r2SCAN+rVV10 predicts that the reaction O-WCl4* + ZnEt2 → O-WEtCl3* + ZnEtCl (ligand swap with a co-reactant; following O-H* + WCl5 → O-WCl4* + HCl; the grafted W is bonded to one O and one OH of the surface) on low-cristobalite SiO₂(101) with 4.9 single silanol groups per square nanometre (periodic surface cell, 1.63 nm²) has a W-C distance at the transition state (a bond that the reaction forms) of 2.57 Å, a Zn-Cl distance at the transition state (a bond that the reaction forms) of 3.47 Å, a C-Zn distance at the transition state (a bond that the reaction breaks) of 2.02 Å, a W-Cl distance at the transition state (a bond that the reaction breaks) of 2.36 Å and a lower bound on the transition state's imaginary frequency of 137 cm-1.